Zr$_{6}$C$_{2}$N$_{3}$O (C2/m, monoclinic) was studied in BEEF-vdW, where its electronic density of states near the Fermi level (within about 0.4 eV) equals 0.278 states/eV per atom. Within hybrid DFT (HSE06), Pt substituting for Ag in Sc2IrAg (P4/mmm) (1 in 8) is found to have a ΔE$_{sub}$ of -2.45 eV. Within DFT (LDA), a $\mathrm{Ge_{Se}}$ center (site 1 of 2) in 4Hb-TaSe$_{2}$ (P6$_{3}$/mmc, hexagonal) (substitution level 1/24) (remark: doubtful: it includes the strain energy of another functional's geometry) is found to have a ΔE$_{sub}$ of 1.95 eV. PdPtNi$_{2}$SiGe (P2$_{1}$/m, monoclinic) was studied in DFT (r2SCAN), where its ΔH$_{f}$ equals -0.54 eV per atom. YScAlIn$_{3}$Te$_{6}$ (C2, monoclinic) was studied in LAK, where its electronic density of states near the Fermi level (within about 0.4 eV) equals 0.186 states/eV per atom. A neutral $\mathrm{V_{Cu}}$ center (next to 8 Cu and 4 Pd) in RhPdCu$_{6}$ (P4/mmm, tetragonal) (32 atoms/cell) was studied in hybrid DFT (HSE06), where its electronic density of states near the Fermi level (within about 0.4 eV) equals 0.365 states/eV per atom. Ga substituting for Si in Mg2SiO4 (Cmc21) (1 in 6) was studied in DD-RSH-CAM, where its calculated widest gap in the density of states around E$_{F}$ equals 5.781 eV, its cell spin magnetic moment equals 1 Bohr magnetons and its largest local spin magnetic moment μ$_{spin}$ equals 0.417 Bohr magnetons. In the lab, undoped Mg2SiO4 (forsterite, Pnma) shows a band gap of 8.7 eV (300 K, normal-incidence specular reflectance). PtSbAs (P2$_{1}$3, cubic) was studied in MN15-L, where its strong-absorption edge at α = 10 × 10⁴ cm⁻¹ equals 0.974 eV, its R at 589 nm equals 53.97 %, its 589 nm refractive index equals 5.272, its k (589 nm) equals 2.545, its 193 nm refractive index equals 1.566 and its k (193 nm) equals 2.321. Within r2SCAN0, a neutral $\mathrm{Ge_{Ti}}$ center (site 1 of 2) in Ti$_{3}$Pt$_{3}$Ge$_{2}$Si (Imm2, orthorhombic) (36 atoms/cell) is found to have a calculated widest gap in the density of states around E$_{F}$ of 1.585 eV and a calculated HOMO-LUMO energy gap ΔE$_{HL}$ of 1.585 eV. The (11-20) surface plane of BaRh$_{2}$Zn (R3m, rhombohedral) (d$_{slab}$ = 6.6 Å) was studied in r2SCAN+SOC, where its work function equals 3.12 eV. A 2D form of YInI$_{6}$ (C2, monoclinic) (3-layer-thick film) was studied in rVV10, where its calculated bandgap energy equals 1.28 eV. Within DFT (r2SCAN), the (001) surface of PbVO3Cl (Pnma) (10.7 Å film) is found to have a VBM depth below vacuum of 7.55 eV. Ni3PtPd8Tl4 (I4/mmm) was studied in SOGGA, where its calculated bandgap energy equals 0.00 eV. Within hybrid DFT (HSE06), the (11-20) surface plane of BaSc$_{2}$S$_{3}$ (P-3m1, trigonal) (d$_{slab}$ = 3.8 Å) (remark: doubtful: it includes the strain energy of another functional's geometry) is found to have a surface formation energy of 0.62 J/m^2. The (010) surface plane of Sr$_{3}$Pd$_{2}$Sn$_{3}$ (C2/m, monoclinic) (d$_{slab}$ = 7.0 Å) was studied in DFT (PBEsol), where its work function equals 3.61 eV. Within hybrid DFT (HSE06), the (010) surface plane of NiV$_{2}$O$_{6}$ (Amm2, orthorhombic) (d$_{slab}$ = 10.7 Å) is found to have an average nearest-neighbor distance of 1.718 angstrom, a distance between the top and bottom atomic planes of the slab of 10.70 angstrom and a shortest nearest-neighbor distance of 1.546 angstrom. Within r2SCAN+D3(BJ)-ATM, a neutral $\mathrm{V_{P}}$ center (next to 3 Al and 1 In) in InAlPSb (R3m, rhombohedral) (32-atom cell, chemical potentials of the pure elements) (remark: doubtful) is found to have a formation enthalpy of 2.15 eV. Ru$_{2}$Rh$_{3}$Co$_{5}$ (P3m1, trigonal) was studied in WC, where its electronic density of states near the Fermi level (within about 0.4 eV) equals 1.214 states/eV per atom, its electron spin polarization in an energy window around E$_{F}$ equals -11.68 % and its largest local spin magnetic moment μ$_{spin}$ equals 1.740 Bohr magnetons. A neutral Cu vacancy in MgCuO2 (Cmme) (32-atom cell) was studied in DFT (r2SCAN), where its electronic density of states near the Fermi level (within about 0.4 eV) equals 0.311 states/eV per atom. The (100) surface plane of LaGa$_{3}$Al (I4mm, tetragonal) (d$_{slab}$ = 11.2 Å) was studied in DFT (PBEsol), where its surface formation energy equals 0.77 J/m^2. A neutral Mo-on-Fe antisite in MgMoFe4 (F-43m) (24-atom cell) was studied in DFT (r2SCAN) (remark: doubtful), where its average outward relaxation of the first-neighbor shell around the defect equals 0.040 angstrom and its maximum displacement of a host atom from its unrelaxed position equals 0.044 angstrom. Within HISS, a $\mathrm{La_{Ca}}$ center in SrCaO$_{4}$ (C2, monoclinic) (substitution level 1/9) is found to have a calculated widest gap in the density of states around E$_{F}$ of 4.359 eV, a calculated HOMO-LUMO energy gap ΔE$_{HL}$ of 4.359 eV, a cell spin magnetic moment of 1 Bohr magnetons and a largest local spin magnetic moment μ$_{spin}$ of 0.581 Bohr magnetons. A $\mathrm{Si_{As}}$ center in RaCd$_{2}$As$_{2}$ (P-3m1, trigonal) (doped with 16.7% silicon) was studied in DFT (PBEsol), where its calculated HOMO-LUMO energy gap ΔE$_{HL}$ equals 0.000 eV. A $\mathrm{Te_{Sb}}$ center (next to 2 Ga and 2 In) in InGaAsSb (Cm, monoclinic) (doped with 16.7% tellurium) was studied in DFT (r2SCAN), where its cell length a equals 16.00 angstrom, its lattice constant b equals 4.378 angstrom, its lattice parameter c equals 10.30 angstrom, its average of the 4 shortest interatomic distances from the doping site equals 2.821 angstrom and its change in cell volume per atom equals 0.924 %.